DFT results

intermetallic Sc6CrGa2 (P-62m, #189) by DFT-r2SCAN => average Bader volume of Sc 14.5 Å³, average Bader volume of Cr 36.9 Å³, average Bader volume of Ga 33.9 Å³
NaCaMgFeSi4O12 (C2, #5) by r2SCAN+U => sodium electric field gradient (Vzz) 1.13 ×10²¹ V/m², EFG asymmetry parameter η at the Na site 0.37, magnitude of CQ(Na) 2.85 MHz, highest Na NQR frequency 1.45 MHz, calcium electric field gradient (Vzz) 4.72 ×10²¹ V/m², EFG asymmetry parameter η at the Ca site 0.56